First-principles data

hafnium zirconate (HfZrO<sub>4</sub>) [Cmmm], Re substitutional on Zr (ReZr)
functional: HSE06
d<sub>NN</sub>(Re–O) at q = +3: 1.86 Å
rhenium displacement from the lattice site in the +3 charge state: 0.00 Å
d<sub>NN</sub>(Re–O) at q = +2: 1.87 Å
rhenium displacement from the lattice site in the +2 charge state: 0.00 Å
d<sub>NN</sub>(Re–O) at q = +1: 1.94 Å
rhenium displacement from the lattice site in the +1 charge state: 0.00 Å